Simulation summary

| Compound | Symmetry | System | Method | Result |
|---|---|---|---|---|
| BaLaFeTaO6 | Cm | - | SevenNet-0 (machine-learned potential) | lowest zone-centre optic mode frequency (negative when imaginary) -60.93 cm⁻¹ |
| trigonal PdRbCsC2 | P3m1, no. 156 | - | MACE-MPA-0 (machine-learned potential) | lowest zone-centre optic mode frequency (negative when imaginary) 20.94 cm⁻¹ |
| tetragonal Sn2CoSrGe | I4mm, no. 107 | - | GGA-PBEsol | lowest zone-centre optic mode frequency (negative when imaginary) 77.58 cm⁻¹ |
| tetragonal Ni2Pt2Co3Mn | P-4m2, no. 115 | - | GGA-PBEsol | lowest zone-centre optic mode frequency (negative when imaginary) 99.97 cm⁻¹ |
| trigonal AcLi2NaP2 | P-3m1, no. 164 | - | GGA-PBEsol | lowest zone-centre optic mode frequency (negative when imaginary) 100.6 cm⁻¹ |
| monoclinic Ga3Sc2YN6 | Cm, no. 8 | - | PET-MAD-S 1.6 (machine-learned potential) | lowest zone-centre optic mode frequency (negative when imaginary) -192.9 cm⁻¹ |
| tetragonal MnTiS8 | P422, no. 89 | - | LDA | lowest zone-centre optic mode frequency (negative when imaginary) -143.6 cm⁻¹ |
| monoclinic C10H10Br4N2Pt | C2/m, no. 12 | - | r2SCAN+D3(BJ) | lowest zone-centre optic mode frequency (negative when imaginary) 40.31 cm⁻¹ |
| trigonal ordered Mg0.25Cd0.5Zn0.25Te | P3m1, no. 156 | - | PET-OMAD-S (machine-learned potential) | lowest zone-centre optic mode frequency (negative when imaginary) 24.49 cm⁻¹ |
| trigonal Ca2SbI | P3m1, no. 156 | lattice fixed to that of Ca2BiI | GGA-PBEsol | lowest zone-centre optic mode frequency (negative when imaginary) 48.22 cm⁻¹; average electronic part of the relative permittivity 5.834; direction-averaged n(0) 2.415 |
| WMoRuNi | Pmm2 | - | PET-OMat-S (machine-learned potential) | lowest zone-centre optic mode frequency (negative when imaginary) 61.07 cm⁻¹ |
| orthorhombic Ni2Co3Mo3 | Pmm2, no. 25 | - | SevenNet-l3i5 (machine-learned potential) | lowest zone-centre optic mode frequency (negative when imaginary) -71.03 cm⁻¹ |
| monoclinic Zn2CdBeTeSe3 | Pm, no. 6 | - | SevenNet-0 (machine-learned potential) | lowest zone-centre optic mode frequency (negative when imaginary) 12.19 cm⁻¹ |
| rhombohedral ordered AlTe0.5Se0.25S0.25 | R3m, no. 160 | - | rVV10 | lowest zone-centre optic mode frequency (negative when imaginary) 21.92 cm⁻¹ |
| orthorhombic Ir3Al5Rh | Imm2, no. 44 | - | MACE-MPA-0 (machine-learned potential) | lowest zone-centre optic mode frequency (negative when imaginary) 38.61 cm⁻¹ |
| TiAgAl3 | P3m1 | - | EAM (force field) | lowest zone-centre optic mode frequency (negative when imaginary) 67.73 cm⁻¹ |
| BeAl2P2 | P63/mmc | - | MACE-MPA-0 (machine-learned potential) | lowest zone-centre optic mode frequency (negative when imaginary) -161.4 cm⁻¹ |
| Ni6Ga2In | C2/m | - | GGA-PBEsol | lowest zone-centre optic mode frequency (negative when imaginary) -63.56 cm⁻¹ |
| RbCuGeF6 | P312 | - | PET-MAD-S 1.6 (machine-learned potential) | lowest zone-centre optic mode frequency (negative when imaginary) 24.13 cm⁻¹ |
| trigonal ordered ZnS0.5Se0.25Te0.25 | P3m1, no. 156 | - | MACE-MPA-0 (machine-learned potential) | lowest zone-centre optic mode frequency (negative when imaginary) 37.02 cm⁻¹ |
| hexagonal TaLiTe2 | P6_3/mmc, no. 194 | - | WC | lowest zone-centre optic mode frequency (negative when imaginary) 33.61 cm⁻¹ |
| orthorhombic ordered Cd0.5Hg0.5Se0.875Te0.125 | Pmm2, no. 25 | - | Stillinger-Weber (force field) | lowest zone-centre optic mode frequency (negative when imaginary) 44.42 cm⁻¹ |
| monoclinic Ru6AgPt | P2/m, no. 10 | - | MACE-MPA-0 (machine-learned potential) | lowest zone-centre optic mode frequency (negative when imaginary) 62.18 cm⁻¹ |
| rhombohedral MnCrF6 | R-3, no. 148 | - | SevenNet-0 (machine-learned potential) | lowest zone-centre optic mode frequency (negative when imaginary) -275.1 cm⁻¹ |